First-principles data

crystal & space group & method & result \\
\hline
RhRuTaGe & I-4m2, tetragonal & r2SCAN & Ta 5d electron count per atom (filled states) 3.8; centroid of the occupied Ta 5d PDOS (E_F = 0) -3.73 eV; Ru 4d electron count per atom (filled states) 7.4; centroid of the occupied Ru 4d PDOS (E_F = 0) -2.98 eV; Rh 4d electron count per atom (filled states) 8.3; centroid of the occupied Rh 4d PDOS (E_F = 0) -3.53 eV \\
Sc4As3P & Cmmm & r2SCAN & Sc 3d electron count per atom (filled states) 1.8; As 4s electron count per atom (filled states) 1.6; centroid of the occupied As 4s PDOS (E_F = 0) -10.69 eV; As 4p electron count per atom (filled states) 4.1; centroid of the occupied As 4p PDOS (E_F = 0) -2.59 eV; P 3p electron count per atom (filled states) 4.1 \\
RaAl2(CO3)2(OH)4·3H2O & P-1 & r2SCAN+rVV10 & O 2p electron count per atom (filled states) 5.0; VBM-referenced center of mass of the occupied O 2p partial DOS -2.97 eV \\
Bi2AlHf6 & P-62m, hexagonal & r2SCAN & Hf 5d electron count per atom (filled states) 3.1; centroid of the occupied Hf 5d PDOS (E_F = 0) -1.83 eV; Al 3p electron count per atom (filled states) 2.4; centroid of the occupied Al 3p PDOS (E_F = 0) -2.56 eV; Bi 6s electron count per atom (filled states) 1.5; centroid of the occupied Bi 6s PDOS (E_F = 0) -12.13 eV \\
V2Rh3Pt4 & C2/m & r2SCAN & V 3d electron count per atom (filled states) 3.8; centroid of the occupied V 3d PDOS (E_F = 0) -2.26 eV; Rh 4d electron count per atom (filled states) 8.2; centroid of the occupied Rh 4d PDOS (E_F = 0) -2.94 eV; Pt 5d electron count per atom (filled states) 8.9; centroid of the occupied Pt 5d PDOS (E_F = 0) -4.03 eV \\
Al3CuPt & P21/m, monoclinic & r2SCAN & Pt 5d electron count per atom (filled states) 9.1; centroid of the occupied Pt 5d PDOS (E_F = 0) -4.95 eV; Cu 3d electron count per atom (filled states) 9.7; centroid of the occupied Cu 3d PDOS (E_F = 0) -4.12 eV; Al 3p electron count per atom (filled states) 2.3; centroid of the occupied Al 3p PDOS (E_F = 0) -4.33 eV \\
Cd4PoSe3 & Pmm2, orthorhombic & r2SCAN+rVV10 & Cd 4d electron count per atom (filled states) 10; VBM-referenced center of mass of the occupied Cd 4d partial DOS -8.50 eV; Po 6p electron count per atom (filled states) 5.0; VBM-referenced center of mass of the occupied Po 6p partial DOS -1.86 eV; Se 4p electron count per atom (filled states) 5.2; VBM-referenced center of mass of the occupied Se 4p partial DOS -2.67 eV \\
Ga2RbCsI8 & R-3, rhombohedral & r2SCAN+rVV10 & Ga 4p electron count per atom (filled states) 1.8; I 5p electron count per atom (filled states) 5.3; VBM-referenced center of mass of the occupied I 5p partial DOS -1.14 eV \\